Computed values

r2SCAN gives Mg$_3$MoN$_4$ (P$\bar{1}$) a mean atomic volume of 11 Å^3/atom. r2SCAN+rVV10 predicts that the (1 1 $\bar{1}$) facet of Cd$_4$TlBiAs$_4$ (P2/m) has a surface energy of 0.5 J/m^2. r2SCAN predicts that LiSiBO4 (I-4) has a mass per unit volume of 2.77 g/cm³, a formation energy ΔE$_{cp}$ relative to the most competing phases of -8 meV per atom and an atomisation energy per atom of 6.17 eV/atom. r2SCAN predicts that Y$_2$ScO$_3$N (R3m) has a shear modulus μ of 52 GPa and a Young's modulus of 141 GPa. HSE06 predicts that NaBaTaReO6 (P4/nmm) has a largest local moment of 1.32 μB, a spontaneous magnetization of 0.00 T and a magnetic energy difference ΔE = E$_{other}$ − E$_{FM}$ (lowest-energy other order) of -133 meV per magnetic atom. r2SCAN gives MnCoGe (P4/nmm) an energy lowering from the most stable collinear to a spiral spin structure of 0.0 meV per magnetic atom, a spin-spiral rotation angle per unit length of 0 ° per nm and a deviation from collinearity of the nearest mutually rotated spins in the spin spiral of 0.00 deg. r2SCAN predicts that ScZn$_2$Ge$_3$ (Pmm2) has a net spin moment of 0.0 μ_B/atom. r2SCAN+rVV10 predicts that trizinc diantimonide (Zn$_3$Sb$_2$) (C2/m) (no spin) has a mean atomic volume of 24 Å^3/atom. r2SCAN gives the (0 2 1) facet of C5A3 (pentacalcium trialuminate) (remark: perhaps lowered by a distortion) a surface energy of 1.4 J/m^2. r2SCAN predicts that Sr$_2$LaScO$_5$ (P2$_1$/c) has a formation energy per atom of -3.4 eV/atom. r2SCAN gives Bi$_2$RuO$_6$ (C2/c) a formation energy per atom of -1.2 eV/atom. r2SCAN predicts that YBiO$_4$ (P2$_1$/c) has a mass per unit volume of 7.00 g/cm³, a formation energy ΔE$_{cp}$ relative to the most competing phases of 45 meV per atom and an atomisation energy per atom of 5.12 eV/atom.